{"compound": "monoclinic HfO2", "space_group": "P21/c", "system": "Os on Hf's site, charge +2, spin 1, about C1 symmetry, nucleus: Hf with 7 O at 2.02 to 2.23 Å, 3.44 Å from the atom with the most spin", "method": "DD-PBE0 on HSE06 geometries", "remark": "hardly checked against measurements for such a metal; the isotropic part lacks core polarization", "A_iso(¹⁷⁷Hf) [MHz]": 8.43, "¹⁷⁷Hf anisotropic hyperfine parameter b (A∥ = a + 2b) [MHz]": 0.88}